Simulation summary

1. 3 ML film of WSe₂ with layer sequence (AbA)(BcB)(CaC), sites labeled bottom to top, uppercase for anions, carriers induced equally by top and bottom gates, Fermi-Dirac occupations at 300 K, frozen geometry: LDA (remark: not checked against measurements) fraction of carriers in layer 1 from the bottom at an electron density of 1×10¹³ cm⁻² 0.39, fraction of carriers in layer 2 from the bottom at an electron density of 1×10¹³ cm⁻² 0.43, fraction of carriers in layer 3 from the bottom at an electron density of 1×10¹³ cm⁻² 0.18, fraction of carriers in layer 1 from the bottom at an electron density of 3×10¹³ cm⁻² 0.38, fraction of carriers in layer 2 from the bottom at an electron density of 3×10¹³ cm⁻² 0.40, fraction of carriers in layer 3 from the bottom at an electron density of 3×10¹³ cm⁻² 0.21
2. a 3-layer stack of H-MoTe2 in AbA BcB CaC stacking, sites lettered from the bottom, anions in capitals, doped by two symmetric gates, carriers at 300 K, atoms held fixed: r²SCAN+rVV10 (remark: not checked against measurements) fraction of carriers in layer 1 from the bottom at an electron density of 1×10¹³ cm⁻² 0.47, fraction of carriers in layer 2 from the bottom at an electron density of 1×10¹³ cm⁻² 0.37, fraction of carriers in layer 3 from the bottom at an electron density of 1×10¹³ cm⁻² 0.17, fraction of carriers in layer 1 from the bottom at an electron density of 3×10¹³ cm⁻² 0.44, fraction of carriers in layer 2 from the bottom at an electron density of 3×10¹³ cm⁻² 0.30, fraction of carriers in layer 3 from the bottom at an electron density of 3×10¹³ cm⁻² 0.26